| Compound | Space group | Functional | Θ_D (elastic) [K] |
|---|---|---|---|
| Cu2 Se5 Sr2 Ti1 | C2/m, No. 12 | PBEsol | 254.6 |